Simulation summary

Calculations on the cation-first Zn2Cd2STe3/GaSb interface with GaSb under +0% strain with PBEsol yield a magnitude of the lattice strain in the barrier layer of 0.0983 %.

Calculations on the Si5Ge3/SiGe3 heterostructure (ε = −2% in SiGe3) with PBEsol yield a magnitude of the lattice strain in the barrier layer of 0.397 %.

With PBEsol, we obtain for GaInPSb on InAs at −1% strain, cation first, with P–Ga pairs a magnitude of the lattice strain in the barrier layer of 0.658 %.

Calculations on the cation-first Al2In2AsSb3/Ga3InSb4 interface with Ga3InSb4 under −2.2% strain with PBEsol yield a magnitude of the lattice strain in the barrier layer of 2.36 %.

Calculations on the cation-first GaSb/AlGa3Sb4 interface with AlGa3Sb4 under +0.9% strain with PBEsol yield a magnitude of the lattice strain in the barrier layer of 1.09 %.

Calculations on MgCdSe2 grown cation layer first on In2PAs strained by +0.5%, with P–Zn pairs incorporated with PBEsol yield a magnitude of the lattice strain in the barrier layer of 0.0485 %.

Calculations on the cation-first GaInP2/Si7Ge interface with Si7Ge under +1% strain with PBEsol yield a magnitude of the lattice strain in the barrier layer of 2.46 %.

Calculations on MgZn3Se4 on Ga3InAs4 at +0.4% strain, cation first with PBEsol yield a magnitude of the lattice strain in the barrier layer of 1.42 %.

Calculations on GaP grown cation layer first on Si7Ge strained by +2.49%, with Al–Si pairs incorporated with PBEsol yield a magnitude of the lattice strain in the barrier layer of 2.98 %.

Calculations on AlInAs2 on AlIn3As4 at +0.25% strain, cation first, with Ge–Ge pairs with PBEsol yield a magnitude of the lattice strain in the barrier layer of 2.01 %.

With PBEsol, we obtain for AlInAs2 on GaInAsSb at +0.25% strain, cation first a magnitude of the lattice strain in the barrier layer of 3.89 %.

With PBEsol, we obtain for the cation-first CdSe/GaIn3As4 interface with GaIn3As4 under +0% strain a magnitude of the lattice strain in the barrier layer of 1.67 %.

Calculations on AlIn3As4 on AlIn3As4 at +0.25% strain, cation first, with Ge–Ge pairs with PBEsol yield a magnitude of the lattice strain in the barrier layer of 0.250 %.

Calculations on the cation-first AlSb/Ga3InP2Sb2 interface with Ga3InP2Sb2 under +0% strain with PBEsol yield a magnitude of the lattice strain in the barrier layer of 4.50 %.

With PBEsol, we obtain for InP grown cation layer first on GaInAs2 strained by +0.25%, with Si–Si pairs incorporated a magnitude of the lattice strain in the barrier layer of 0.173 %.

With PBEsol, we obtain for the cation-first InP/In2PAs interface with In2PAs under +1.5% strain a magnitude of the lattice strain in the barrier layer of 3.30 %.

Calculations on the cation-first AlGaAsSb/Ga3InAs4 interface with Ga3InAs4 under +1% strain with PBEsol yield a magnitude of the lattice strain in the barrier layer of 1.30 %.

Calculations on GaInP2/Ge with a cation-terminated interface and Ga–Sn pairs at +1% strain with PBEsol yield a magnitude of the lattice strain in the barrier layer of 1.30 %.

Calculations on the cation-first In2PAs/AlGaSb2 interface with AlGaSb2 under −1% strain with PBEsol yield a magnitude of the lattice strain in the barrier layer of 1.52 %.

Calculations on InP/Ge with a cation-terminated interface and Si–Al pairs at +1% strain with PBEsol yield a magnitude of the lattice strain in the barrier layer of 2.49 %.

Calculations on the cation-first AlInAs2/AlGa3As2Sb2 interface with AlGa3As2Sb2 under +0.25% strain with PBEsol yield a magnitude of the lattice strain in the barrier layer of 0.465 %.

Calculations on the Al3InAs4-on-AlGaAsSb stack (AlGaAsSb strain +1%, anion-first sequence) with PBEsol yield a magnitude of the lattice strain in the barrier layer of 3.15 %.